First-principles data

- NiAs-type IrSn, +1% biaxial strain in the (11-20) plane: r2SCAN meta-GGA lowest optical phonon at the zone centre (negative if imaginary) 99.63 cm⁻¹